First-principles data

r2SCAN with semicore states predicts that a Ga atom (bonded to 4 O at 1.80 to 1.90 Å) in low-density a-InGaZnO4 (ρ = 4.75 g/cm³) (defect-free, melt-quenched sample 6) (remark: such values missed their lab check; a learned potential made the glass) has a ⁷¹Ga QCC (C_Q) of -19.6 MHz.